First-principles data

Sc₂Pd₃Au₂ [C2/m] by r²SCAN → calculated band gap 0.00 eV
Au₂HfTe₃ [C2/m] by r²SCAN+rVV10 → calculated band gap 0.42 eV
Zn₂(O₂)F₄ [C2/m] by HSE06 → calculated band gap 4.56 eV
CsRb2CrF6 [P-1] by HSE06 → calculated band gap 5.95 eV
ZnMn3F8 [C222] by r²SCAN+U → calculated band gap 3.43 eV
Cs₂KLaBr₆ [P2₁/c] by HSE06 → calculated band gap 5.82 eV
orthorhombic Sr₂SiO₄ by GW (G0W0@r²SCAN) → calculated band gap 7.41 eV
Ta2MoB2 [P4/mbm] by r²SCAN → calculated band gap 0.00 eV